First-principles data

At the r2SCAN on r2SCAN+rVV10 geometries level, an F atom (bonded to Mo, and to Ru of the surface; one of 3 alike) of intact adsorbed MoF6 on Ru(0001) slab with an ordered (2×2) overlayer of O adatoms in threefold hcp positions (¼ monolayer) (areal coverage of 0.99 per square nanometer) (remark: partly dissociated, with a bond stretched by over 18%) shows an atoms-in-molecules (AIM) charge on F in the ground state of -0.66 e, a final-state Bader charge of F, including the core-hole charge of -0.03 e, an adsorbate's uptake of Bader electrons in response to core ionisation (overstates the charge transfer) of 0.58 and a range (max − min) of F 1s shifts over like atoms in the initial-state approximation of 0.24 eV. At the rev-vdW-DF2 level, the band of the rock of CH2 bonded to C and N (mixed with the rock of CH3 bonded to C; the lower in wavenumber of 2 such; 3 modes per cell) at the reacting site before the step O-H* + O-Hf(NEtMe)3* → (O)2Hf(NEtMe)2* + HNEtMe (earlier: Hf(NEtMe)4 binds at O-H and loses NEtMe as HNEtMe) on amorphous SiO$_{2}$ with 4.1 OH/nm² (cell area 1.5 nm²) (remark: such values missed their lab check in r2SCAN+rVV10; one small patch, and a learned potential made the glass) shows an intensity-weighted band center in the harmonic approximation of 773 1/cm. According to PBE0-D3(BJ)/SMD//B3LYP-D4, the aqueous cleavage of the Si-O bond of Si(OSiH3)2(SiH3)-OSiH3 (a cluster model of silicon's native oxide) by water (helped by H3PO4) (3 further explicit waters, etchant at 1 mol/L, an alternative to the lowest path found, associative path) (remark: this method missed its lab check) has a ΔG‡ at 25 °C (maximum rise in G from the reactants or any prior minimum) of 99.6 kJ/mol. According to HSE06, substitutional Hg on the Zr site in baddeleyite (ZrO$_{2}$) (μ$_{tot}$(q = -1) = 1 μB, μ$_{tot}$(q = -2) = 0 μB) (remark: one charge is never the lowest (negative U); the host also self-traps holes; such energies were too low in their lab check) has a vertical emission energy for radiative capture of a hole by the defect in charge state -2 of 0.53 eV and a vertical excitation energy from the VBM to the defect level, initial charge state -1 of 2.32 eV. According to PBE0-D3(BJ)//ωB97X-D3(BJ), the gas-phase silylation SiH3N(CH3)2 + Si2H6 → CH3N(CH3)SiH2SiH3 + SiH4 (remark: not checked against measurements) has a ΔH‡ (298 K, singlet path, vs. separated reactants) of 196.3 kJ/mol. According to LAK on r2SCAN geometries, an H atom (neighbours Zn at 1.76 Å (which has 4 O); nearest O at 2.49 and 2.56 Å) with the most spin in its sphere at interstitial H (charge 0; as H on metal; nearest metals Zn at 1.8 Å, In at 2.7 Å, In at 3.0 Å, Zn at 3.4 Å and Zn at 3.5 Å) in a-InGaZnO$_{4}$ at a low density of 5.24 g/cm³ (remark: a learned potential made the glass; this form is never the stable one in HSE06) has a one-third of the trace of the ¹H hyperfine tensor of 1067 MHz, a weakest principal hyperfine coupling to the hydrogen-1 nucleus of 1065 MHz, a ¹H hyperfine interaction along the principal axis of second-strongest coupling of 1067 MHz and a largest-magnitude principal value of the ¹H hyperfine tensor of 1069 MHz. At the r2SCAN level, N at the coincidence interface of Cu(111) with N-terminated WC-type TaN(0001) (most stable site, solute coverage 1 atom per 0.66 nm², 4:3 coincidence cell, 30° rotation, TaN strained -0.6% and -0.6%) (remark: an idealized interface, with no sites tried inside the TaN) shows a shortest N-Cu distance from the solute of 1.93 Å, a QTAIM charge of the N solute of -1.25 e and a V$_{Voronoi}$ of the N solute of 7.2 Å^3. At the r2SCAN level, an In atom (bonded to 6 O; 3.68 Å from the defect) at interstitial H (charge -1; as a hydroxyl; nearest metals In at 2.6 Å, In at 2.7 Å, In at 3.0 Å, In at 3.1 Å and In at 3.2 Å) in a-In$_{2}$O$_{3}$ (remark: such values missed their lab check, which had only other elements; a learned potential made the glass; it may ionize in a larger cell; metals trap two of the electrons, and in HSE06 such forms are almost never as stable as charge +1; includes a lasting rearrangement of the glass; the sign means little, as η is near 1) shows a QCC C_Q for In-115 of 149 MHz and an asymmetry parameter of the nuclear quadrupole interaction of 0.96. At the HSE06 level, tetragonal V$_{5}$Si$_{3}$ (r²SCAN geometry) shows a mean Fermi velocity v$_{F}$ of 3.00 ×10⁵ m/s. According to r2SCAN+rVV10, atomic F adsorbed on bare tetragonal SrTiO3(001), TiO2-ended (surface concentration 0.83E14 cm-2) (remark: a self-trapped state could be lower; the gap nearly closes, so it's sensitive to the cell and method; the real surface's reconstruction is left out) has a d$_{min}$(F_ads-Ti_surf) of 1.77 Å. At the r2SCAN+rVV10 level, polar orthorhombic Hf$_{0.5}$Zr$_{0.5}$O$_{2}$ (space group 29) with cation-site Gd at 6.25% and compensating O vacancies on 1.56% of the O sublattice ((001) film, -1% biaxial strain, one Hf$_{15}$Zr$_{15}$Gd$_{2}$O$_{63}$ SQS) shows an average QTAIM atomic charge of Gd of 2.19 e, an average QTAIM atomic charge of Hf of 2.72 e, an average QTAIM atomic charge of Zr of 2.68 e and an average QTAIM atomic charge of O of -1.36 e. According to r2SCAN+rVV10, clean c-TaN(100) substrate, distorted, after CHF$_{3}$ adsorption (coverage 0.65 × 10¹⁴ cm⁻², molecular state) (remark: the thin slab distorts; the surface is metastable, as it has a lower form) has a d$_{min}$(F_ads-Ta_surf) of 2.47 Å, a largest change in C–F bond distance upon adsorption of 0.045 Å and a largest change in C–H bond distance upon adsorption of -0.003 Å. According to PBEsol, wurtzite-structure GaN containing 8.33 at.% zinc and 8.33 at.% hafnium relative to total cations ((0001) monodomain film, in-plane biaxial strain -2%, a single quasi-random Ga$_{40}$Zn$_{4}$Hf$_{4}$N$_{48}$ configuration) (remark: not checked against measurements) has a C$_{11}$ of 338 GPa, a C$_{12}$ of 156 GPa, a C$_{13}$ of 113 GPa, a C$_{33}$ of 360 GPa and a C$_{44}$ of 74 GPa. At the r2SCAN + harmonic transition-state theory level, regular network O atom close to the interface of amorphous Al$_{2}$O$_{3}$ on amorphous InGa$_{3}$Zn$_{2}$O$_{8}$ (0.7 Å into the amorphous Al2O3 from interface 1, total charge +1, reaction: O-H → H on another O, sought towards the channel's middle) (remark: one path at one site in one model; only H's modes are counted; no tunnelling; not checked against measurements) shows a reverse H/D kinetic isotope effect at 125 °C of 3.5 and a reverse H/D kinetic isotope effect at 400 °C of 2.2. According to r2SCAN, an ordered alloy with Sb on 1 of 4 As sites in GaAs (space group F$\bar{4}$3m) (cell formula Ga$_{4}$As$_{3}$Sb, SG P$\bar{4}$3m, charge 0, shear plane (111), shear direction [11$\bar{2}$], other σ$_{ij}$ = 0) (remark: on a k-mesh that may miss the band edges) has a calculated band gap at 38.5% shear strain (highest occupied to lowest unoccupied level, zero if the dopant adds carriers) of 0.00 eV and a calculated band gap at 42% shear strain (highest occupied to lowest unoccupied level, zero if the dopant adds carriers) of 0.00 eV. At the r2SCAN (VASP) level, Ge on C's site at the stacking fault (4,1) on (0001) in SiC (space group P6$_{3}$mc) (polytype 4H, Zhdanov numbers along the outward normal of the Si face, net charge 0) shows a relaxation volume Ω$_{rel}$ in the bulk-like region distant from the fault of 16.8 Å^3.